First-principles data

[PBEsol] Cs₄Au₂SbP in Amm2, orthorhombic: calculated band gap = 0.86 eV